Formula & Symmetry & Case & Method & Remark & Result \\
\hline
ScZn2 & P63/mmc & In substituting for Zn (6-fold site), 1 in 24 & r²SCAN & - & average DOS within approximately ±0.4 eV of the Fermi level 0.747 states/eV per atom \\
Co$_{3}$NiSi$_{8}$ & P4/mmm, #123 & $\mathrm{Fe_{Co}}$ (site 1 of 2), 1 of 12 replaced & r²SCAN & - & average DOS within approximately ±0.4 eV of the Fermi level 0.293 states/eV per atom \\
FePdSi$_{2}$Y & I$\bar{4}$m2, #119 & neutral $\mathrm{V_{Pd}}$, periodic cell with 25 atoms & r²SCAN & - & average DOS within approximately ±0.4 eV of the Fermi level 0.511 states/eV per atom \\
Al$_{4}$Ca$_{2}$PdPt$_{3}$ & P$\bar{4}$m2, #115 & $\mathrm{Ag_{Pt}}$ (4-fold site), 1 of 12 replaced & HSE & - & average DOS within approximately ±0.4 eV of the Fermi level 0.398 states/eV per atom \\
Sc4As2SeS & P2/m & - & HISS & - & average DOS within approximately ±0.4 eV of the Fermi level 0.301 states/eV per atom \\
C$_{2}$TaZr & P3m1, #156 & neutral $\mathrm{V_{Zr}}$ (site 2 of 3), periodic cell with 36 atoms & BEEF-vdW & - & average DOS within approximately ±0.4 eV of the Fermi level 0.284 states/eV per atom \\
C$_{2}$SiTi$_{3}$ & P6$_{3}$/mmc, #194 & $\mathrm{Pd_{Si}}$, 1 of 8 replaced & HSE & - & average DOS within approximately ±0.4 eV of the Fermi level 0.260 states/eV per atom \\
C$_{2}$InMgZr$_{4}$ & P$\bar{6}$m2, #187 & - & HISS & - & average DOS within approximately ±0.4 eV of the Fermi level 0.380 states/eV per atom \\
CuHfInO$_{4}$ & Pmc2$_{1}$, #26 & - & GGA-PBEsol & - & average DOS within approximately ±0.4 eV of the Fermi level 0.192 states/eV per atom \\
C$_{5}$TiZr$_{4}$ & C2/m, #12 & $\mathrm{Sc_{Zr}}$ (site 1 of 2), 1 of 12 replaced & r²SCAN & - & average DOS within approximately ±0.4 eV of the Fermi level 0.168 states/eV per atom \\
AuFeZn & P4/nmm, #129 & - & HSE & - & average DOS within approximately ±0.4 eV of the Fermi level 0.321 states/eV per atom; spin polarization around the Fermi energy -28.67 %; largest on-site spin moment 3.134 μ_B \\
Ru$_{3}$Sc$_{2}$Sn & P$\bar{3}$m1, #164 & $\mathrm{Ir_{Ru}}$ (next to 6 Sc and 2 Sn), 1 of 18 replaced & GGA-PBEsol & - & average DOS within approximately ±0.4 eV of the Fermi level 0.728 states/eV per atom \\
As$_{4}$CaLi$_{2}$Zr & P4mm, #99 & $\mathrm{Mg_{Li}}$, 12.5% Mg-doped & r²SCAN & - & average DOS within approximately ±0.4 eV of the Fermi level 0.226 states/eV per atom \\
CoSc$_{5}$ & P$\bar{1}$, #2 & - & GGA-PBEsol & - & average DOS within approximately ±0.4 eV of the Fermi level 1.250 states/eV per atom \\
Pd$_{2}$SrZn & C2/m, #12 & neutral $\mathrm{V_{Zn}}$ (site 2 of 2), periodic cell with 36 atoms & HSE & - & average DOS within approximately ±0.4 eV of the Fermi level 0.278 states/eV per atom \\
Al$_{3}$FeSi$_{2}$Ti$_{3}$ & P31m, #157 & - & rMS-RPBEl & - & average DOS within approximately ±0.4 eV of the Fermi level 0.697 states/eV per atom \\
Co$_{3}$VZr$_{2}$ & R$\bar{3}$m, #166 & - & HSE12s & - & average DOS within approximately ±0.4 eV of the Fermi level 0.546 states/eV per atom; polycrystalline shear modulus in the Voigt-Reuss-Hill approximation 81.15 GPa; VRH-averaged elastic modulus E 212.1 GPa; elastic stiffness coefficient c$_{11}$ 331.0 GPa; elastic stiffness coefficient c$_{12}$ 78.04 GPa; elastic stiffness coefficient c$_{13}$ 116.9 GPa \\
MoPd$_{4}$ & R$\bar{3}$m, #166 & neutral $\mathrm{Pd_{Mo}}$, periodic cell with 35 atoms & r²SCAN & - & average DOS within approximately ±0.4 eV of the Fermi level 1.070 states/eV per atom \\
GaNZr$_{2}$ & R3m, #160 & neutral $\mathrm{V_{N}}$, periodic cell with 28 atoms & r2SCAN-L & - & average DOS within approximately ±0.4 eV of the Fermi level 0.539 states/eV per atom \\
TaReS4 & P-1 & - & MGGAC & - & average DOS within approximately ±0.4 eV of the Fermi level 0.248 states/eV per atom \\
Ba$_{3}$In$_{5}$ & P6$_{3}$/mmc, #194 & neutral $\mathrm{V_{In}}$ (10-fold site), periodic cell with 32 atoms & r²SCAN & - & average DOS within approximately ±0.4 eV of the Fermi level 0.531 states/eV per atom \\
fluorite-type PtSn$_{2}$ & - & $\mathrm{Ru_{Pt}}$, 1 of 8 replaced & r²SCAN & doubtful & average DOS within approximately ±0.4 eV of the Fermi level 0.283 states/eV per atom \\
BaPdSi & P2$_{1}$3, #198 & - & GGA-PBEsol & - & average DOS within approximately ±0.4 eV of the Fermi level 0.338 states/eV per atom \\
Ag$_{5}$LaZn$_{7}$ & C2, #5 & neutral $\mathrm{V_{Ag}}$ (site 1 of 3), periodic cell with 26 atoms & HISS & - & average DOS within approximately ±0.4 eV of the Fermi level 0.294 states/eV per atom \\